Calculated properties

[HSE06] wurtzite AlN, Va_Al–Zr_Al center, charge 0, spin 1, about Cs symmetry, nucleus: Al with 4 N at 1.87 to 1.89 Å, 1.87 Å from the atom with the most spin, mean of 2 alike, the higher in isotropic coupling's size of 2 such: quadrupole coupling constant C_Q(²⁷Al) = 3.01 MHz, EFG asymmetry (V_xx − V_yy)/V_zz = 0.80, net spin within the atom's Voronoi cell = 0.000 electrons, integrated s spin density inside the atomic PAW sphere = -0.003 electrons, l = 1 component of the spin population in the atom's PAW sphere = -0.005 electrons, d contribution to the site's PAW-sphere spin magnetisation = 0.004 electrons